DFT results

When the Cl–P complex (Cl_C–P_Si) in 4H-carborundum (P6₃mc) (4H polytype, charge +2, Cs symmetry) is calculated with PBEsol at r2SCAN's lattice, the mean distance from P to 3 C neighbours (for the defect's P) is 1.802 Å.